Compound	Symmetry	Theory	Remark	Result
InAsSe3	C2/m, #12	HSE06+SOC	-	intrinsic carrier concentration n_i at T = 600 K 2.3e+16 cm^-3; intrinsic carrier concentration n_i at T = 900 K 6.3e+17 cm^-3
CdZnTe2	I-42d, #122	HSE06+SOC	-	intrinsic carrier concentration n_i at T = 900 K 6.9e+14 cm^-3
Hf2TiNi2Pd2As4	Pm, #6	HSE06+SOC	-	intrinsic carrier concentration n_i at T = 300 K 1.4e+20 cm^-3; intrinsic carrier concentration n_i at T = 600 K 2e+20 cm^-3; intrinsic carrier concentration n_i at T = 900 K 3e+20 cm^-3
Bi6GeTe10	R-3m, #166	HSE06+SOC	-	intrinsic carrier concentration n_i at T = 300 K 1.1e+18 cm^-3; intrinsic carrier concentration n_i at T = 600 K 9.1e+18 cm^-3; intrinsic carrier concentration n_i at T = 900 K 2.8e+19 cm^-3
FePSe	P21/c, #14	r²SCAN+SOC	The undoped crystal's own electrons and holes change the coefficient by 10 μV/K or more up to 10¹⁸ per cm³ at 300 K, up to 10²⁰ at 600 K and up to 10²⁰ at 900 K, and the second set's often at heavier doping and lower temperature too. Those values, of which some even have their sign reversed, hang on the gap, and on giving electrons and holes the same relaxation time. r2SCAN usually makes a gap too narrow. HSE06 gives these bands a gap of 0.94 eV	intrinsic carrier concentration n_i at T = 300 K 2.4e+17 cm^-3; intrinsic carrier concentration n_i at T = 600 K 1.3e+19 cm^-3; intrinsic carrier concentration n_i at T = 900 K 7.5e+19 cm^-3
In2Te2Se	I41md, #109	r²SCAN+SOC	-	intrinsic carrier concentration n_i at T = 900 K 1.6e+16 cm^-3
LaBiOSe2	P4/nmm, #129	r²SCAN+SOC	The undoped crystal's own electrons and holes change the coefficient by 10 μV/K or more up to 10¹⁹ per cm³ at 600 K and up to 10²⁰ at 900 K, and the second set's often at heavier doping and lower temperature too. Those values, of which some even have their sign reversed, hang on the gap, and on giving electrons and holes the same relaxation time. r2SCAN usually makes a gap too narrow. HSE06 gives these bands a gap of 0.44 eV	intrinsic carrier concentration n_i at T = 300 K 3.8e+16 cm^-3; intrinsic carrier concentration n_i at T = 600 K 2.6e+18 cm^-3; intrinsic carrier concentration n_i at T = 900 K 1.4e+19 cm^-3
BaPd2P2	P4/mmm, #123	r²SCAN+SOC	The undoped crystal's own electrons and holes change the coefficient by 10 μV/K or more up to 10²¹ per cm³ at 300 K, up to 10²¹ at 600 K and up to 10²¹ at 900 K, and the second set's often at heavier doping and lower temperature too. Those values, of which some even have their sign reversed, hang on the overlap, and on giving electrons and holes the same relaxation time. r2SCAN can close a real gap	intrinsic carrier concentration n_i at T = 300 K 4.9e+21 cm^-3; intrinsic carrier concentration n_i at T = 600 K 4.9e+21 cm^-3; intrinsic carrier concentration n_i at T = 900 K 4.9e+21 cm^-3